First-principles data

compound; space group; theory; result
ErScS₃; Pnma; r2SCAN; "maximum Pockels coefficient r_max 0.00 pm/V; maximum n³r 0.00 pm/V; maximum n³r/ε with ε along the applied field 0.00 pm/V"
Al₂CS; I4̄2d; r2SCAN; "maximum Pockels coefficient r_max 0.85 pm/V; maximum n³r 12.5 pm/V; maximum n³r/ε with ε along the applied field 1.30 pm/V"
RhSbS; P2₁3; r2SCAN; "maximum Pockels coefficient r_max 0.77 pm/V; maximum n³r 56.7 pm/V; maximum n³r/ε with ε along the applied field 2.51 pm/V; optical refractive index 4.199"
Ag2S; P4/nmm; r2SCAN; "maximum Pockels coefficient r_max 0.00 pm/V; maximum n³r 0.00 pm/V; maximum n³r/ε with ε along the applied field 0.00 pm/V"
PbBAsO₅; P3₁; r2SCAN; "maximum Pockels coefficient r_max 1.55 pm/V; maximum n³r 11.6 pm/V; maximum n³r/ε with ε along the applied field 0.68 pm/V"
Ag₃TaSe₂S₂; Cmm2; r2SCAN and r2SCAN+rVV10; "maximum Pockels coefficient r_max 0.70 pm/V; maximum n³r 7.46 pm/V; maximum n³r/ε with ε along the applied field 1.44 pm/V"
CdZnSe2; Cm; r2SCAN and r2SCAN+rVV10; "maximum Pockels coefficient r_max 3.72 pm/V; maximum n³r 62.2 pm/V; maximum n³r/ε with ε along the applied field 6.40 pm/V"
In₃PO₄; P6₃; r2SCAN; "maximum Pockels coefficient r_max 6.62 pm/V; maximum n³r 133 pm/V; maximum n³r/ε with ε along the applied field 6.80 pm/V"
SrGeOS₂; P2₁2₁2₁; r2SCAN; "maximum Pockels coefficient r_max 1.47 pm/V; maximum n³r 11.2 pm/V; maximum n³r/ε with ε along the applied field 1.21 pm/V"
La₃(TeO₆)(BO₃); P6₃; r2SCAN; "maximum Pockels coefficient r_max 0.76 pm/V; maximum n³r 5.58 pm/V; maximum n³r/ε with ε along the applied field 0.41 pm/V"
Y3TaO7; C2221; r2SCAN; "maximum Pockels coefficient r_max 0.72 pm/V; maximum n³r 6.09 pm/V; maximum n³r/ε with ε along the applied field 0.26 pm/V"
zinc(II) sulfide (ZnS); P3m1; r2SCAN; "maximum Pockels coefficient r_max 2.04 pm/V; maximum n³r 25.9 pm/V; maximum n³r/ε with ε along the applied field 3.01 pm/V"
sodium yttrium orthosilicate (NaYSiO₄); Pnma; r2SCAN; "maximum Pockels coefficient r_max 0.00 pm/V; maximum n³r 0.00 pm/V; maximum n³r/ε with ε along the applied field 0.00 pm/V"
Nb₂P₄O₁₅; P2₁; r2SCAN; "maximum Pockels coefficient r_max 0.71 pm/V; maximum n³r 3.40 pm/V; maximum n³r/ε with ε along the applied field 0.49 pm/V"
carbon oxysulfide (COS); R3m; r2SCAN and r2SCAN+rVV10; "maximum Pockels coefficient r_max 2.05 pm/V; maximum n³r 8.64 pm/V; maximum n³r/ε with ε along the applied field 3.80 pm/V"
CaAlSiH; P3m1; r2SCAN; "maximum Pockels coefficient r_max 8.87 pm/V; maximum n³r 315 pm/V; maximum n³r/ε with ε along the applied field 15.0 pm/V"